{"formula": "NiV5", "sg": "P2/m", "case": "+1% (001) biaxial strain", "xc": "GGA-PBEsol", "remark": "doubtful: it relaxed to a cell whose proportions differ from the given one's by over 8%", "D(E) averaged from about 0.2 eV below to about 0.2 eV above EF [states/eV per atom]": 1.228, "strain-induced change in total energy [meV atom⁻¹]": 2.157, "mean in-plane normal stress in the tension-positive convention [GPa]": 2.613}